r²SCAN+rVV10 gives a C atom (in C8H20N2Si; bonded to 3 H and C; C-C 1.52 Å) of reacted SiH2(NHtBu)2 (split into C8H20N2Si (on O and Ru) and 2 × H (on Ru)) on Ru(0001), with a quarter layer of O in hcp hollows (2×2) (coverage 0.57 per nm²) (remark: other products may be lower) a C-H bond length (min) of 1.09 Å, a length of the longest carbon–hydrogen bond of 1.12 Å and a Δz above the uppermost heavy atom of the adsorbate-free surface of 1.5 Å. r²SCAN+rVV10 predicts that a C atom (bonded to 3 H and N; one of 8 alike) of intact adsorbed Ti(NMe2)4 on pristine p(2×2)-reconstructed Ge(100) with buckled dimers (0.78 nm⁻² coverage) has a C-H bond length (min) of 1.09 Å, a length of the longest carbon–hydrogen bond of 1.10 Å, a r(C-N) of 1.45 Å and a Δz above the uppermost heavy atom of the adsorbate-free surface of 2.8 Å.